Li2HfMoO6 in R3 | GGA-PBEsol | lattice parameter a 5.149 Å | cell length c 13.77 Å
O6Si2Sn in C222 | GGA-PBEsol | lattice parameter a 5.213 Å | lattice parameter b 9.537 Å | cell length c 5.867 Å | theoretical density 3.084 g/cc | nearest-neighbor distance averaged over all atoms 1.652 Å | average distance from Si to its 4 nearest neighbors 1.618 Å
chalcopyrite copper gallium telluride in I-42d, cobalt atom occupying a copper lattice site (Co(Cu)), under +1.6% of biaxial strain in the (001) plane, 1 in 8 | GGA-PBE | lattice parameter a 6.193 Å | cell length c 11.95 Å | average distance from the impurity site to the 4 nearest atoms 2.542 Å | relative variation of the volume per atom -0.044 %
Ca2GeO4 (calcium orthogermanate) in P2_1/c | GGA-PBEsol | lattice parameter a 5.835 Å | lattice parameter b 8.270 Å | cell length c 9.213 Å | β (conventional cell) 117.2 deg
Al3As6Ga2In in Pm, zinc atom occupying a gallium lattice site (Zn(Ga)) (site 1 of 2), 1 in 4 | GGA-PBEsol | lattice parameter a 7.030 Å | lattice parameter b 4.041 Å | cell length c 9.991 Å | average distance from the impurity site to the 4 nearest atoms 2.447 Å | relative variation of the volume per atom -0.509 %
SeTeW, arsenic atom occupying a tellurium lattice site (As(Te)) in a sheet, 1 in 12 | GGA-PBE | lattice parameter a 3.425 Å | height difference Δz between the highest and lowest atoms 3.620 Å | average distance from the impurity site to the 3 nearest atoms 2.576 Å | relative change in area per atom -0.713 %
B11 AgTi in P4/nmm, lithium atom occupying a silver lattice site (Li(Ag)), 1 in 16 | GGA-PBEsol | lattice parameter a 2.865 Å | cell length c 8.056 Å | average distance from the impurity site to the 12 nearest atoms 2.877 Å | relative variation of the volume per atom -0.313 %
CdMg2O4Sn in Pm, silver atom occupying a magnesium lattice site (Ag(Mg)) (site 1 of 2), 1 in 8 | rev-vdW-DF2 | lattice parameter a 3.566 Å | lattice parameter b 3.991 Å | cell length c 7.436 Å | average distance from the impurity site to the 5 nearest atoms 2.509 Å | relative variation of the volume per atom 1.734 %